Simulation summary

O4 Sc1 Ta1 (C2/m, #12) by BEEF-vdW → mh* (harmonic average over directions) 7.542 m₀
In1 O3 Sb1 (R3c, #161) by PBEsol → calculated bandgap 3.0 eV
Cu2 Gd1 Mg1 (Fm3̄m, #225) by HISS → net spin moment 2.0 Bohr magnetons per atom
Ag5 Ni1 (Cmmm, #65) by EAM (force field) → volume per atom 16 Å^3/atom
Al1 Rh2 Zn1 (P4/mmm, #123) by r2SCAN (remark: without LO-TO splitting) → ω_max(Γ) 350 cm⁻¹
Sb2 Se5 Sn1 (P1, #1) by r2SCAN+D3(BJ) → formation enthalpy -0.2 eV/atom
ZnRu2B2 (P4/mbm) by AM05 → volume per atom 10 Å^3/atom
Zr4CO (P2/m) by MACE-MPA-0 (machine-learned potential) (remark: without LO-TO splitting) → ω_max(Γ) 495 cm⁻¹
Mo3 S1 Se7 W1 (P3m1, #156) by LDA (remark: doubtful: it includes the strain energy of another functional's geometry) → formation enthalpy -0.7 eV/atom
CaCu2Ga3 (P6/mmm) by r2SCAN → volumetric mass density 6.294 g/cm^3, mean nearest-neighbour (NN) spacing 2.629 Å, unit-cell edge length a 5.325 Å, unit cell dimension c 4.043 Å, average nearest-neighbor distance at the 8-coordinate Ga site 2.601 Å
In2Ga4NP4As (P1) by LDA → formation enthalpy -0.3 eV/atom
Sr2CaO3 (P-3m1) by PBEsol+D3 → me* 0.53 m₀